compound; space group; case; theory; result
Zn3Ni2PtZr3; P31m; neutral Ni vacancy defect (Vac_Ni), supercell of 27 atoms; r2SCAN; DOS within ~0.4 eV of EF 0.672 states/eV per atom
Sn2Ge3C; Cm; neutral C self-interstitial (C_i), supercell of 30 atoms; SOGGA; DOS within ~0.4 eV of EF 0.192 states/eV per atom
Pb2AsI; R3m; -; r2SCAN+SOC; DOS within ~0.4 eV of EF 0.112 states/eV per atom
NiSrSiN; P4/nmm; substitutional As impurity at the N site (As_N), 1-in-8 replacement; r2SCAN; DOS within ~0.4 eV of EF 0.359 states/eV per atom
Ti4NbN5; Fmmm; -; mBEEF; DOS within ~0.4 eV of EF 0.434 states/eV per atom
AlNi4PdP; P4/mmm; substitutional Pt impurity at the Pd site (Pt_Pd), 1-in-4 replacement; r2SCAN; DOS within ~0.4 eV of EF 0.282 states/eV per atom
MoW5Ta; Fmm2; substitutional vanadium impurity at the W site (site 1 of 5), 20% V doping; PBEsol; DOS within ~0.4 eV of EF 0.558 states/eV per atom
In6As5Sb; P-1; neutral Li at an interstitial site (Li_i), supercell of 24 atoms; rMS-RPBEl; DOS within ~0.4 eV of EF 0.417 states/eV per atom
SrFe12O19; P63/mmc; neutral Fe vacancy (site 1 of 5), 64-atom cell; BLYP; "DOS within ~0.4 eV of EF 0.954 states/eV per atom; spin polarization near the Fermi level -47.50 %; M_tot per cell 43.27 μB; maximum local spin moment 3.428 μB"
SrMg2Pt; R3m; In substituting for Mg (site 2 of 2), 6.25% In; rev-vdW-DF2; DOS within ~0.4 eV of EF 0.534 states/eV per atom
Zr4MgSe8; C2/m; substitutional I impurity at the Se site (I_Se) (site 1 of 3), 1-in-16 replacement; PBEsol; DOS within ~0.4 eV of EF 0.380 states/eV per atom
Al3FeSi2; Pbcn; substitutional Ga impurity at the Al site (Ga_Al) (10-fold site), 1-in-12 replacement; rMS-RPBEl; DOS within ~0.4 eV of EF 0.266 states/eV per atom
AlNi2La5; Fmmm; substitutional Cu impurity at the Ni site (Cu_Ni), 1-in-8 replacement; r2SCAN; DOS within ~0.4 eV of EF 1.051 states/eV per atom
SnCu2LaSb; Cmme; substitutional Zn impurity at the Cu site (Zn_Cu) (5-fold site), 1-in-12 replacement; HSE06; DOS within ~0.4 eV of EF 0.176 states/eV per atom
Co2RuTa; I4/mmm; -; r2SCAN; DOS within ~0.4 eV of EF 0.916 states/eV per atom
β′-Mg9Si5; -; substitutional Zr impurity at the Mg site (Zr_Mg) (11-fold site), 1-in-18 replacement; PBEsol; DOS within ~0.4 eV of EF 0.264 states/eV per atom